* GaAs (space group F-43m) doped with Hf to 1.4×10²¹ cm⁻³ (6.25% substitution of Ga), neutral dopants arranged periodically, fixed undoped r2SCAN cell, without spin-orbit interaction: LAK on r²SCAN geometries (remark: not checked against measurements) proportion of the CBM wavefunction residing on Hf 0.4 %, spin splitting at the bottom of the conduction band (E_minority − E_majority) 0.018 eV